Computed values

- substitutional I at the Si site 3.4 Å below the Si/Ti-terminated TiSi(210) surface, axes b < c < a: RPBE on rescaled rev-vdW-DF2 geometries (remark: the same calculation in rev-vdW-DF2 missed its lab check on pure metals) ΔE for host + HI(g) → host with I replacing one Si + ½ H₂(g) + Si(s) 4.45 eV, segregation energy relative to the equivalent site 5.0 Å below the surface (negative if this site is favored) 0.04 eV
- [Mn(CH₂N₅)(OH)(H₂O)₄](aq), octahedral, sextet, ligand bound by 1 ring N; ligand, in any protonation state: 5-aminotetrazolate: ωB97M-V/SMD//B3LYP-D4 with 12 explicit outer waters total IAO charge on the outer water molecules -0.18 e
- pristine NiSi(010) in the Pnma setting with b as the smallest lattice parameter, surface Si atom (bonded to 4 Ni and Si, and to N of the adsorbate; 0.1 Å above the adsorbate-free surface's top heavy atom) beside intact adsorbed SiH3(NEt2), adsorption density 0.89 nm⁻²: r2SCAN ΔSCF on r2SCAN+rVV10 geometries (remark: its lab check passed, but had no case like this; the thin slab distorts; the surface is metastable, as it has a lower form) Si 2p3/2 binding energy (referenced to the Fermi level, calibrated to one measured line) 100.21 eV, Si 2p3/2 core-level shift with respect to the substrate line 0.64 eV, initial-state contribution to the Si 2p3/2 core-level shift relative to the substrate peak 0.61 eV, core-hole screening contribution to the Si 2p3/2 BE shift relative to the substrate signal 0.03 eV
- V_O near the SiO₂/Al₀.₂₅Ga₀.₇₅N interface on the polar faces of Al₀.₂₅Ga₀.₇₅N, 5.9 Å into the amorphous SiO2 from interface 1, the metal face, (0001), of Al0.25Ga0.75N against SiO2, total charge 0, reaction: among the atoms of Si-Si + H2, a step that breaks H-H and forms Si-H and Si-H: r2SCAN+rVV10 (remark: one path at one site in one model; may include a change elsewhere in the stack; the reactants have a lower arrangement; not checked against measurements) reaction energy, ΔE -2.82 eV